DFT results

r2SCAN+rVV10//rev-vdW-DF2 gives the reaction of Mo(CH$_2$CHCH$_2$)$_4$ gas with 2 CH$_3$CH(CH$_3$)OH gas to form solid molybdenum, 2 CH$_3$C(CH$_3$)O(g) and 4 CH$_3$CHCH$_2$(g) (remark: this method missed its lab check, putting depositions too far uphill) a reaction energy (electronic) of -0.46 eV, a thermodynamic driving force as ΔG of reaction at 200 °C, each gas at 1 bar of -3.80 eV, a thermodynamic driving force as ΔG of reaction at 300 °C, each gas at 1 bar of -4.44 eV and a thermodynamic driving force as ΔG of reaction at 400 °C, each gas at 1 bar of -5.07 eV.
rev-vdW-DF2 predicts that the reaction Rh(C2H4)2Cp(g) + 10 O2(g) → Rh(s) + 9 CO2(g) + 9/2 H2(g) + 2 H2O(g) (remark: this method missed its lab check, putting depositions too far uphill) has a reaction energy (electronic) of -41.05 eV, a thermodynamic driving force as ΔG of reaction at 200 °C, each gas at 1 bar of -43.85 eV, a thermodynamic driving force as ΔG of reaction at 300 °C, each gas at 1 bar of -44.33 eV and a thermodynamic driving force as ΔG of reaction at 400 °C, each gas at 1 bar of -44.83 eV.
optB88-vdW//rev-vdW-DF2 predicts that the reaction TaI5(g) + 2 SiHCl3(g) + 9/2 H2(g) → TaSi2(s) + 6 HCl(g) + 5 HI(g) (remark: this method missed its lab check, putting depositions too far uphill) has a reaction energy (electronic) of 7.31 eV, a thermodynamic driving force as ΔG of reaction at 200 °C, each gas at 1 bar of 4.73 eV, a thermodynamic driving force as ΔG of reaction at 300 °C, each gas at 1 bar of 4.23 eV and a thermodynamic driving force as ΔG of reaction at 400 °C, each gas at 1 bar of 3.73 eV.
r2SCAN+rVV10//rev-vdW-DF2 predicts that the reaction Ni(Me-amd)2(g) + 2 SiH4(g) → NiSi2(s) + 2 CH3NC(CH3)NCH2(g) + 5 H2(g) (Me-amd: N,N'-dimethylacetamidinate) (remark: this method missed its lab check, putting depositions too far uphill) has a reaction energy (electronic) of 0.71 eV, a thermodynamic driving force as ΔG of reaction at 200 °C, each gas at 1 bar of -2.04 eV, a thermodynamic driving force as ΔG of reaction at 300 °C, each gas at 1 bar of -2.53 eV and a thermodynamic driving force as ΔG of reaction at 400 °C, each gas at 1 bar of -3.02 eV.
r2SCAN+rVV10//rev-vdW-DF2 predicts that ruthenium deposition via Ru(PF$_3$)$_5$(g) → Ru(s) + 5 PF$_3$(g) (remark: this method missed its lab check, putting depositions too far uphill) has a reaction energy (electronic) of 3.52 eV, a thermodynamic driving force as ΔG of reaction at 200 °C, each gas at 1 bar of 0.06 eV, a thermodynamic driving force as ΔG of reaction at 300 °C, each gas at 1 bar of -0.59 eV and a thermodynamic driving force as ΔG of reaction at 400 °C, each gas at 1 bar of -1.22 eV.
rev-vdW-DF2 gives the reaction Ti(CH3CH(CH3)O)4(g) + 4 SiHCl3(g) → TiSi2(s) + 2 SiCl4(g) + 4 CH3C(CH3)O(g) + 2 H2(g) + 4 HCl(g) (remark: this method missed its lab check, putting depositions too far uphill) a reaction energy (electronic) of 8.51 eV, a thermodynamic driving force as ΔG of reaction at 200 °C, each gas at 1 bar of 2.98 eV, a thermodynamic driving force as ΔG of reaction at 300 °C, each gas at 1 bar of 1.99 eV and a thermodynamic driving force as ΔG of reaction at 400 °C, each gas at 1 bar of 1.00 eV.
optB88-vdW//rev-vdW-DF2 gives the reaction Co(iPr-amd)2(g) + AlH3(N(CH3)3)(g) → CoAl(s) + 2 CH3CN(g) + 6 C2H4(g) + 3 HCN(g) + 13/2 H2(g) (iPr-amd: N,N'-diisopropylacetamidinate) (remark: this method missed its lab check, putting depositions too far uphill) a reaction energy (electronic) of 11.28 eV, a thermodynamic driving force as ΔG of reaction at 200 °C, each gas at 1 bar of -1.75 eV, a thermodynamic driving force as ΔG of reaction at 300 °C, each gas at 1 bar of -4.05 eV and a thermodynamic driving force as ΔG of reaction at 400 °C, each gas at 1 bar of -6.35 eV.
optB88-vdW//rev-vdW-DF2 predicts that the reaction 2 Al(CH3CH(CH2)CH3)3(g) + Ni(acac)2(g) → Ni(s) + 2 Al(CH3CH(CH2)CH3)2(acac)(g) + 2 CH3C(CH2)CH3(g) + H2(g) (acac: acetylacetonate) (remark: this method missed its lab check, putting depositions too far uphill) has a reaction energy (electronic) of -3.14 eV, a thermodynamic driving force as ΔG of reaction at 200 °C, each gas at 1 bar of -4.70 eV, a thermodynamic driving force as ΔG of reaction at 300 °C, each gas at 1 bar of -4.98 eV and a thermodynamic driving force as ΔG of reaction at 400 °C, each gas at 1 bar of -5.25 eV.
rev-vdW-DF2 gives the reaction Co(tmeda)Cl2(g) + 16/3 SiH2I2(g) → CoSi2(s) + tmeda(g) + 8/3 SiI4(g) + 2/3 SiHCl3(g) + 5 H2(g) (tmeda: tetramethylethylenediamine) (remark: this method missed its lab check, putting depositions too far uphill) a reaction energy (electronic) of -2.80 eV, a thermodynamic driving force as ΔG of reaction at 200 °C, each gas at 1 bar of -4.05 eV, a thermodynamic driving force as ΔG of reaction at 300 °C, each gas at 1 bar of -4.27 eV and a thermodynamic driving force as ΔG of reaction at 400 °C, each gas at 1 bar of -4.49 eV.
optB88-vdW//rev-vdW-DF2 predicts that the reaction MoOCl4(g) + 6 SiHCl3(g) + H2(g) → MoSi2(s) + 4 SiCl4(g) + 6 HCl(g) + H2O(g) (remark: this method missed its lab check, putting depositions too far uphill) has a reaction energy (electronic) of 1.72 eV, a thermodynamic driving force as ΔG of reaction at 200 °C, each gas at 1 bar of 0.30 eV, a thermodynamic driving force as ΔG of reaction at 300 °C, each gas at 1 bar of -0.01 eV and a thermodynamic driving force as ΔG of reaction at 400 °C, each gas at 1 bar of -0.31 eV.
optB88-vdW//rev-vdW-DF2 gives the reaction Ti(N(CH3)2)3Cp(g) + 3 AlH3(N(CH3)3)(g) → Al3Ti(s) + 3 N(CH3)3(g) + 3 CH3NCH2(g) + 3/2 C2H4(g) + 3/2 H2(g) + 2 CH4(g) (remark: this method missed its lab check, putting depositions too far uphill) a reaction energy (electronic) of 2.64 eV, a thermodynamic driving force as ΔG of reaction at 200 °C, each gas at 1 bar of -2.17 eV, a thermodynamic driving force as ΔG of reaction at 300 °C, each gas at 1 bar of -3.16 eV and a thermodynamic driving force as ΔG of reaction at 400 °C, each gas at 1 bar of -4.15 eV.
r2SCAN+rVV10//rev-vdW-DF2 gives the reaction Ir(C2H4)2Cp(g) + 25/4 O2(g) → Ir(s) + 2 C2H4(g) + 5 CO2(g) + 5/2 H2O(g) (remark: this method missed its lab check, putting depositions too far uphill) a reaction energy (electronic) of -26.13 eV, a thermodynamic driving force as ΔG of reaction at 200 °C, each gas at 1 bar of -27.53 eV, a thermodynamic driving force as ΔG of reaction at 300 °C, each gas at 1 bar of -27.84 eV and a thermodynamic driving force as ΔG of reaction at 400 °C, each gas at 1 bar of -28.15 eV.
optB88-vdW//rev-vdW-DF2 gives the reaction 1/3 [CuCl]3(g) + 1/3 NH3(g) → Cu(s) + 1/6 N2(g) + HCl(g) (remark: this method missed its lab check, putting depositions too far uphill) a reaction energy (electronic) of 0.08 eV, a thermodynamic driving force as ΔG of reaction at 200 °C, each gas at 1 bar of -0.26 eV, a thermodynamic driving force as ΔG of reaction at 300 °C, each gas at 1 bar of -0.31 eV and a thermodynamic driving force as ΔG of reaction at 400 °C, each gas at 1 bar of -0.37 eV.
rev-vdW-DF2 gives the deposition of NbSi$_2$(s) from NbBr$_5$(g) and 13/4 SiH$_2$Cl$_2$(g), releasing 5/4 SiBr$_4$(g) and 13/2 HCl(g) (remark: this method missed its lab check, putting depositions too far uphill) a reaction energy (electronic) of 3.05 eV, a thermodynamic driving force as ΔG of reaction at 200 °C, each gas at 1 bar of 1.06 eV, a thermodynamic driving force as ΔG of reaction at 300 °C, each gas at 1 bar of 0.68 eV and a thermodynamic driving force as ΔG of reaction at 400 °C, each gas at 1 bar of 0.29 eV.
optB88-vdW//rev-vdW-DF2 gives the reaction Ir(acac)3(g) + SiH2Cl2(g) → IrSi(s) + 3/2 CH3CHCH2(g) + 3 CH2CO(g) + 3/2 C2H4(g) + 3/2 CO2(g) + 2 HCl(g) (acac: acetylacetonate) (remark: this method missed its lab check, putting depositions too far uphill) a reaction energy (electronic) of 5.39 eV, a thermodynamic driving force as ΔG of reaction at 200 °C, each gas at 1 bar of -1.10 eV, a thermodynamic driving force as ΔG of reaction at 300 °C, each gas at 1 bar of -2.31 eV and a thermodynamic driving force as ΔG of reaction at 400 °C, each gas at 1 bar of -3.52 eV.
optB88-vdW//rev-vdW-DF2 predicts that the reaction 3 Rh(acac)3(g) + 4/3 Si3H8(g) → Rh3Si4(s) + 9 CH3CCH(g) + 63/8 CH2CO(g) + 9/4 CO2(g) + 16/3 H2(g) + 45/8 H2O(g) (acac: acetylacetonate) (remark: this method missed its lab check, putting depositions too far uphill) has a reaction energy (electronic) of 23.22 eV, a thermodynamic driving force as ΔG of reaction at 200 °C, each gas at 1 bar of 1.43 eV, a thermodynamic driving force as ΔG of reaction at 300 °C, each gas at 1 bar of -2.61 eV and a thermodynamic driving force as ΔG of reaction at 400 °C, each gas at 1 bar of -6.64 eV.
RPBE//rev-vdW-DF2 gives the reaction WOCl4(g) + 10 SiH3Cl(g) → WSi2(s) + 7 SiCl2(g) + SiO(g) + 15 H2(g) (remark: this method missed its lab check, putting depositions too far uphill) a reaction energy (electronic) of 7.90 eV, a thermodynamic driving force as ΔG of reaction at 200 °C, each gas at 1 bar of -0.01 eV, a thermodynamic driving force as ΔG of reaction at 300 °C, each gas at 1 bar of -1.48 eV and a thermodynamic driving force as ΔG of reaction at 400 °C, each gas at 1 bar of -2.96 eV.